Compound; Space group; System; Theory; Result
tetragonal LaNi₂Si₂; I4/mmm; -; DFT-r2SCAN; density of states within about 0.2 eV of the Fermi level 0.700 states/eV per atom
B2 CuZn; -; (111) in-plane biaxial strain of +1%; DFT-PBEsol; lowest optical phonon at the zone centre (negative if imaginary) 198.5 cm⁻¹